First-principles data

Within r2SCAN meta-GGA, Y2TiAl3 (R-3m) is found to have a NN Ti–Al separation of 2.79 Å and a NN Y–Al separation of 3.23 Å.
Within r2SCAN meta-GGA, Y8C3OS4 (R-3m) is found to have a NN Y–C separation of 2.50 Å, a NN Y–O separation of 2.55 Å and a NN Y–S separation of 2.76 Å.
Within r²SCAN+rVV10, Ba2IrInN (P4/mmm) is found to have a NN Ir–N separation of 1.87 Å, a NN Ba–N separation of 2.97 Å and a NN Ba–In separation of 3.52 Å.
Ag₄Zn₃In (Immm) was studied in r2SCAN meta-GGA, where its NN Ag–Zn separation equals 2.68 Å and its NN Zn–In separation equals 2.80 Å.
Fe2Pt9Zn (P4/mmm) was studied in r2SCAN meta-GGA, where its NN Fe–Pt separation equals 2.72 Å, its distance between nearest platinum atoms equals 2.74 Å and its NN Pt–Zn separation equals 2.75 Å.
Within r2SCAN meta-GGA, La₃RhPt₂In₃ (P-62m) is found to have a NN Rh–In separation of 2.78 Å, a NN Pt–In separation of 3.01 Å and a NN La–Pt separation of 3.11 Å.
Within r2SCAN meta-GGA, La₁₂ZnSi₅ (Immm) is found to have a distance between nearest silicon atoms of 2.37 Å, a NN La–Si separation of 3.07 Å and a NN La–Zn separation of 3.38 Å.
Tl3Bi2PuSe6 (C2/m) was studied in r²SCAN+rVV10, where its NN Pu–Se separation equals 2.93 Å, its NN Bi–Se separation equals 2.95 Å and its NN Tl–Se separation equals 3.26 Å.
Within r2SCAN meta-GGA, NaBiCd₂F₈ (I4/mmm) is found to have a NN Cd–F separation of 2.35 Å, a NN Bi–F separation of 2.36 Å and a NN Na–F separation of 2.40 Å.
YMn₂B₂ (I4/mmm) was studied in r2SCAN meta-GGA, where its distance between nearest boron atoms equals 1.87 Å, its NN Mn–B separation equals 2.31 Å and its NN Y–B separation equals 2.73 Å.
Tm₂Cu₂O₅ (Pna2₁) was studied in r2SCAN meta-GGA, where its NN Cu–O separation equals 1.92 Å and its NN Tm–O separation equals 2.18 Å.
Within r2SCAN meta-GGA, Li₂TlCuCl₄ (Cmcm) is found to have a NN Cu–Cl separation of 2.24 Å, a NN Li–Cl separation of 2.55 Å and a NN Tl–Cl separation of 3.14 Å.
Within r2SCAN meta-GGA, GdCu₂ScO₄ (P-3m1) is found to have a NN Cu–O separation of 1.81 Å, a NN Sc–O separation of 2.18 Å and a NN Gd–O separation of 2.27 Å.
Within r2SCAN meta-GGA, Sc₂RuGa₈ (P4/mmm) is found to have a NN Ru–Ga separation of 2.49 Å, a distance between nearest gallium atoms of 2.78 Å and a NN Sc–Ga separation of 2.88 Å.
PrMn2Ge2 (I4/mmm) was studied in r2SCAN meta-GGA, where its NN Mn–Ge separation equals 2.54 Å and its NN Pr–Ge separation equals 3.24 Å.
Within r2SCAN meta-GGA, NaSr₂LaTi₄O₁₂ (P-42m) is found to have a NN Ti–O separation of 1.94 Å, a NN La–O separation of 2.53 Å, a NN Sr–O separation of 2.59 Å and a NN Na–O separation of 2.60 Å.
Within r²SCAN+rVV10, C₉H₈ClCoN₃O₃ (Cc) is found to have a distance between nearest carbon atoms of 1.38 Å, a NN Co–O separation of 2.03 Å and a NN H–Cl separation of 2.25 Å.
HfZrSb (Pnma) was studied in r2SCAN meta-GGA, where its NN Hf–Sb separation equals 2.85 Å and its NN Zr–Sb separation equals 2.96 Å.
Within r2SCAN meta-GGA, RhPd2Pt5 (Fmmm) is found to have a distance between nearest platinum atoms of 2.75 Å, a NN Rh–Pd separation of 2.76 Å and a NN Rh–Pt separation of 2.77 Å.
Within r²SCAN+rVV10, Rb₄SrU₃S₁₂ (Im-3m) is found to have a NN U–S separation of 2.42 Å, a NN Sr–S separation of 2.82 Å and a NN Rb–S separation of 3.70 Å.
Within r2SCAN meta-GGA, CaMg₂Zn₆ (Immm) is found to have a distance between nearest zinc atoms of 2.54 Å, a NN Mg–Zn separation of 2.75 Å and a NN Ca–Zn separation of 3.00 Å.
LiPa₈S₁₇ (C2/m) was studied in r2SCAN meta-GGA, where its NN Li–S separation equals 2.39 Å and its NN Pa–S separation equals 2.70 Å.
K₄MgZnSn₂ (C2/m) was studied in r2SCAN meta-GGA, where its NN Zn–Sn separation equals 2.60 Å, its NN Mg–Sn separation equals 2.77 Å and its NN K–Sn separation equals 3.73 Å.
Within r2SCAN meta-GGA, Ce₂Ni₇P₄ (Pmn2₁) is found to have a NN Ni–P separation of 2.14 Å and a NN Ce–P separation of 2.87 Å.
Within r2SCAN meta-GGA, MgTiN₂ (I4₁/amd) is found to have a NN Ti–N separation of 2.05 Å and a NN Mg–N separation of 2.12 Å.
Within r2SCAN meta-GGA, Sr₈Ca₃ (C2/m) is found to have a distance between nearest calcium atoms of 4.15 Å, a distance between nearest strontium atoms of 4.15 Å and a NN Sr–Ca separation of 4.16 Å.
Within r2SCAN meta-GGA, SrMg₃Cu₂ (P6/mmm) is found to have a NN Mg–Cu separation of 2.74 Å and a NN Sr–Cu separation of 3.46 Å.
Na4FeU3N8 (C2/m) was studied in r2SCAN meta-GGA, where its NN U–N separation equals 2.07 Å, its NN Fe–N separation equals 2.10 Å and its NN Na–N separation equals 2.51 Å.
Within r²SCAN+rVV10, K₄Np₃PuS₈ (R-3m) is found to have a NN Pu–S separation of 2.82 Å, a NN Np–S separation of 2.83 Å and a NN K–S separation of 3.19 Å.
Within r2SCAN meta-GGA, PbCu₂GeS₄ (I-42m) is found to have a NN Ge–S separation of 2.23 Å, a NN Cu–S separation of 2.35 Å and a NN Pb–S separation of 2.87 Å.
Within r2SCAN meta-GGA, RbKH₂Cl₄ (I422) is found to have a NN H–Cl separation of 1.56 Å, a NN K–Cl separation of 3.34 Å and a NN Rb–Cl separation of 3.34 Å.
RaZnAsF (P4/nmm) was studied in r2SCAN meta-GGA, where its NN Zn–As separation equals 2.59 Å and its NN Ra–F separation equals 2.71 Å.